compound; symmetry; system; theory; remark; result
cubic CoSi2; Fm-3m, cubic; Ga incorporated on the Si sublattice (Ga_Si), rich limits set by the pure elements or spontaneous vacancies, ignoring other compounds; RPBE on r2SCAN geometries; not checked against measurements; "solution energy (Co-rich, Ga from bulk Ga) 0.09 eV; solution energy (Si-rich, Ga from bulk Ga) 0.71 eV"
trigonal V2N; P-31m, trigonal; Ge interstitial (Ge_i); optB86b-vdW on r2SCAN geometries; not checked against measurements; solution energy (against bulk Ge) 4.70 eV
orthorhombic Ni2Si; Pnma, orthorhombic; Li incorporated on the Si sublattice (Li_Si), rich limits set by the pure elements or spontaneous vacancies, ignoring other compounds; optB86b-vdW on r2SCAN geometries; not checked against measurements; "solution energy (Ni-rich, Li from bulk Li) -0.75 eV; solution energy (Si-rich, Li from bulk Li) 0.86 eV"
VN; P-6m2; interstitial Mn; PBEsol on r2SCAN geometries; not checked against measurements; solution energy (against bulk Mn) 7.79 eV
Hf2Si2O5N2 (amorphous); -; one Ar atom, at one cell's lowest site, centred 2.4 Å from the nearest atom of the undisturbed glass, closest contact Ar to O 2.75 Å; r2SCAN+rVV10; "not checked against measurements; a learned potential made the glass; the energy may include a settling of the glass"; "solution energy (from the free gas, negative if bound) 0.33 eV; zero-point correction to the solution energy 0.02 eV"
tetragonal MoSi2; I4/mmm, tetragonal; Os interstitial (Os_i); DFT (r2SCAN); "not checked against measurements; may not be converged with the cell's size"; solution energy (against bulk Os) 6.50 eV
hexagonal MoC; P-6m2, hexagonal; one F atom captured by the Mo monovacancy, F next to 5 Mo and 4 C, host C displaced off the lattice sites, including the vacancy's formation, F taken from HF with release of H2, removed Mo referred to the pure element; r2SCAN+rVV10 on rescaled r2SCAN geometries; not checked against measurements; "solution energy (without zero-point energy) 6.94 eV; solution energy (with zero-point energy from r2SCAN) 6.89 eV"
hexagonal Zr; P63/mmc, hexagonal; Ir interstitial (Ir_i); PBEsol on r2SCAN geometries; not checked against measurements; solution energy (against bulk Ir) 0.28 eV
cubic HfN; Fm-3m, cubic; one Br atom captured by the Hf monovacancy, Br next to 6 N and 4 Hf, including the vacancy's formation, Br taken from HBr with release of H2, removed Hf referred to the pure element; PBEsol on rescaled r2SCAN geometries; not checked against measurements; "solution energy (without zero-point energy) 7.42 eV; solution energy (with zero-point energy from r2SCAN) 7.43 eV"
excess B atom in non-crystalline Ti42C17N41; -; relaxed from the largest voids, mean over sites; PBEsol on r2SCAN geometries; "not checked against measurements; a learned potential made the glass"; solution energy (against bulk B) -0.33 eV
hexagonal TiB2; P6/mmm, hexagonal; Cl interstitial (Cl_i), most stable site, Cl next to 1 B and 3 Ti, Cl taken from HCl with release of H2; DFT (r2SCAN); not checked against measurements; "solution energy (without zero-point energy) 13.02 eV; solution energy (with zero-point energy) 13.06 eV"
hexagonal Ta2AlC; P63/mmc, hexagonal; one F atom captured by the Al monovacancy, F next to 2 Al and 2 Ta, including the vacancy's formation, F taken from HF with release of H2, removed Al referred to the pure element; PBEsol on rescaled r2SCAN geometries; not checked against measurements; "solution energy (without zero-point energy) 2.52 eV; solution energy (with zero-point energy from r2SCAN) 2.46 eV"